Computed values

| Compound | Space group | System | Functional | Remark | Top optical phonon [cm-1] |
|---|---|---|---|---|---|
| EuMgBi2 | I4/mmm | - | PBEsol | without LO-TO splitting | 238 |
| Mn2NiSi | I4/mmm | - | PBEsol | without LO-TO splitting | 354 |
| RuCuP | F-43m | - | PBEsol | without LO-TO splitting | 369 |
| cubic titanium trialuminide | - | uniaxial strain ε = -3% along [110] | r2SCAN | without LO-TO splitting | 388 |
| CaIn2Pb | P4/mmm | - | PBEsol | without LO-TO splitting | 178 |
| Nb5CN4 | R-3m | - | PET-OMat-S (machine-learned potential) | without LO-TO splitting | 652 |
| Cd5S2SeTe2 | R-3m | - | PET-MAD-S 1.6 (machine-learned potential) | without LO-TO splitting | 245 |
| SnMo3S2Se6 | P-6m2 | - | GFN1-xTB (tight binding) | doubtful: it relaxed to a cell whose proportions differ from the given one's by over 8%; without LO-TO splitting | 330 |
| Cd3HgS3Se | Amm2 | - | PBEsol | without LO-TO splitting | 284 |
| GdPt3Ge | P4mm | - | r2SCAN | without LO-TO splitting | 298 |
| SnPb5SeTe5 | Cm | - | PET-OMAD-S (machine-learned potential) | without LO-TO splitting | 117 |
| AgCuHgPbS4 | I-4 | - | PET-OMAD-S (machine-learned potential) | without LO-TO splitting | 284 |
| LaScAl2O6 | P4/mmm | - | SevenNet-0 (machine-learned potential) | without LO-TO splitting | 797 |
| ZrAgAl | P-62m | - | PET-OMAD-S (machine-learned potential) | without LO-TO splitting | 313 |
| CoNiCuAl2 | P3m1 | - | EAM (force field) | without LO-TO splitting | 330 |
| ordered ScSe0.2S0.8 | Immm | - | PBEsol | without LO-TO splitting | 332 |
| LaAgPb2Al | I-4m2 | - | PET-OMat-S (machine-learned potential) | without LO-TO splitting | 188 |
| Ti2RuNi2Al5 | P4/mmm | - | PET-OMat-S (machine-learned potential) | without LO-TO splitting | 352 |
| BaSr2CaTe4 | P2/m | - | MACE-MPA-0 (machine-learned potential) | without LO-TO splitting | 156 |
| C7H13Cl2N | P2_12_12_1 | - | r2SCAN+D3(BJ) | without LO-TO splitting | 3139 |
| ScInAl2N4 | C2/m | - | PET-OMat-S (machine-learned potential) | without LO-TO splitting | 631 |
| MnPt6Ni5 | Immm | - | PET-OMat-S (machine-learned potential) | without LO-TO splitting | 249 |
| Rh2Ni | C2/m | - | SevenNet-0 (machine-learned potential) | without LO-TO splitting | 241 |
| TiWNi2Al4 | Pmm2 | - | EAM (force field) | doubtful: it relaxed to a cell whose proportions differ from the given one's by over 8%; without LO-TO splitting | 283 |